Calculated properties

- PdCoO₂ delafossite(112̄0) surface, t_film = 8.4 Å: PBEsol average nearest-neighbour interatomic distance 1.882 Å, slab thickness between the outermost nuclei 7.002 Å, shortest interatomic distance 1.824 Å
- SnGe (space group Fmmm), (100) surface, 11.0 Å film: PBE average nearest-neighbour interatomic distance 2.748 Å, slab thickness between the outermost nuclei 8.642 Å, shortest interatomic distance 2.596 Å
- Mo₃Ru₃Co(112̄0) surface (space group R3m, rhombohedral), t_film = 5.4 Å: PBEsol average nearest-neighbour interatomic distance 2.512 Å, slab thickness between the outermost nuclei 3.842 Å, shortest interatomic distance 2.307 Å
- CoPd(112̄0) surface (space group R3̄m, rhombohedral), t_film = 9.4 Å: PBE average nearest-neighbour interatomic distance 2.519 Å, slab thickness between the outermost nuclei 8.146 Å, shortest interatomic distance 2.361 Å